HSEsol gives BaRu3Cu2 in P6/mmm a computed band gap of 0.00 eV.
HSE06 predicts that NiBiF5 in C2/c (spins parallel) has a computed band gap of 5.10 eV.
AK13 predicts that TaAs2 in C2/m (under +2.25% shear between [010] and [001]) has a computed band gap of 0.00 eV.
HSE06 gives MgZn3Cd6S2Te8 in P1 a computed band gap of 1.56 eV.
HSE03 predicts that Cs2AuH5 in I4mm (-1% isotropic strain within the (001) plane) has a computed band gap of 2.10 eV.
HSE06+D3 gives C12H12N2Te2 in P-1 (P = 6 GPa) a computed band gap of 1.79 eV.
PBE0@PBE predicts that BaSrZr2O6 in Imm2 (ε_[100] = +2%, uniaxial) has a computed band gap of 5.99 eV.
evGW@r2SCAN gives InSH in Pm a computed band gap of 3.44 eV.